Simulation summary

VNb2Se4Te2 in P3m1, trigonal by LDA → magnetization M 0.1 μ_B/atom
Na4Au2I5Cl in C2/m by PBEsol → conduction-band effective mass 0.24 m_0